Computed values

At the rev-vdW-DF2 level, Ir(CH₂CHCH₂)(CH₂CHCH)(ads) on (Al,Ir)-terminated IrAl(110) with AlCl(ads) already present at 5.9 nm⁻² (surface cell area 1.02 nm²) (remark: the layer rearranges into a higher form than its reference, and a lower one may exist; an adsorbed state may be short-lived) shows a minimum adsorbate–surface Ir–Al distance of 2.61 Å, a shortest Ir(adsorbate)–Ir(surface) bond length of 2.85 Å, a minimum adsorbate–surface C–Ir distance of 2.08 Å, a maximum Ir-C bond length within the adsorbate of 2.26 Å and a longest intra-adsorbate C-C bond length of 1.47 Å.